Calculated properties

| compound | case | method | remark | ¹⁷O quadrupolar coupling constant C_Q [MHz] |
|---|---|---|---|---|
| In-Zn-O in the amorphous phase (In:Zn at. ratio 1:5) | O atom (bonded to 1 In and 3 Zn; 3.01 Å from the defect) at an O vacancy (charge +2; the missing O was bonded to 4 Zn; nearest metals Zn at 1.7 Å, Zn at 2.4 Å, Zn at 2.7 Å, Zn at 2.9 Å and In at 3.1 Å) | LAK on r2SCAN geometries | such values missed their lab check; a learned potential made the glass; includes a lasting rearrangement of the glass; the sign means little, as η is near 1 | -2.52 |
| amorphous In2O3 (a-In2O3) | O atom (bonded to 3 In; to 4 In without the defect; 1.86 Å from the defect) at interstitial H (charge +1; as a hydroxyl; nearest metals In at 2.4 Å, In at 2.6 Å, In at 2.7 Å, In at 2.9 Å and In at 3.0 Å) | LAK on r2SCAN geometries | such values missed their lab check; a learned potential made the glass; the sign means little, as η is near 1 | 4.11 |
| non-crystalline In–Ga–Zn oxide with [In]:[Ga]:[Zn] = 1:4:1 | O atom (bonded to 1 In, 1 Ga and 1 Zn at 1.83 to 2.09 Å), defect-free, quenched sample 5 | LAK on r2SCAN geometries | such values missed their lab check; a learned potential made the glass | 4.84 |
| low-density amorphous structure of InGaZnO4 at 5.24 grams per cubic centimetre | O atom (bonded to 1 Ga and 2 Zn; 3.42 Å from the defect) at interstitial H (charge -1; as a hydroxyl; nearest metals Zn at 2.6 Å, In at 2.7 Å, Ga at 3.4 Å, Ga at 3.5 Å and Zn at 3.6 Å) | LAK on r2SCAN geometries | such values missed their lab check; a learned potential made the glass; metals trap two of the electrons, and in HSE06 such forms are almost never as stable as charge +1; includes a lasting rearrangement of the glass | 4.65 |